Simulation summary

| Crystal | Symmetry | Case | Method | Result | experimental value |
|---|---|---|---|---|---|
| FeNbP | F$\bar{4}$3m, no. 216 | - | PBEsol | directionally averaged hole effective mass (harmonic mean) 0.881 mₑ; shear modulus (VRH average) 113.5 GPa; E$_{VRH}$ 292.4 GPa; elastic tensor component C$_{11}$ 383.2 GPa; elastic tensor component C$_{12}$ 153.1 GPa | - |
| Ti$_{2}$MgO$_{4}$ | Fd$\bar{3}$m, no. 227 | - | MACE-MPA-0 (machine-learned potential) | V/N 11.1 Å³ per atom | - |
| ZrO$_{2}$ | Pca2$_{1}$, no. 29 | -0.8% uniaxial deformation along [001] | PBE | static relative permittivity 28.1 | unstrained ZrO2 (phase not stated): static permittivity = 25 (approximate value) |
| hexagonal close-packed Ir | - | +2% biaxial strain parallel to (0001), zero out-of-plane strain | PET-MAD-S 1.6 (machine-learned potential) | energy relative to the unstrained structure 21.86 meV per atom; mean in-plane normal stress in the tension-positive convention 11.73 GPa | - |